Simulation summary

a learned potential, quasi-harmonic to first order, on a structure that the potential relaxed and DFT didn't run on Sc2BC2 in I4/mmm finished: orientationally averaged coefficient of linear thermal expansion α at 300 K from a machine-learned interatomic potential = 6.3 10⁻⁶/K, average coefficient of linear thermal expansion between 300 and 1000 K from a machine-learned interatomic potential = 7.8 10⁻⁶/K, thermodynamic Grüneisen parameter at 300 K computed with a machine-learned interatomic potential = 1.16, (∂P/∂T)_V at 300 K from a machine-learned interatomic potential = 2.82 MPa/K, a-axis CTE at 300 K (MLIP) = 7.7 10⁻⁶/K, α_b (300 K, MLIP) = 7.7 10⁻⁶/K
a learned potential, quasi-harmonic to first order, on a structure that the potential relaxed and DFT didn't run on Ti2V3C4 in C2/m finished: orientationally averaged coefficient of linear thermal expansion α at 300 K from a machine-learned interatomic potential = 5.3 10⁻⁶/K, average coefficient of linear thermal expansion between 300 and 1000 K from a machine-learned interatomic potential = 6.8 10⁻⁶/K, thermodynamic Grüneisen parameter at 300 K computed with a machine-learned interatomic potential = 1.32, (∂P/∂T)_V at 300 K from a machine-learned interatomic potential = 3.67 MPa/K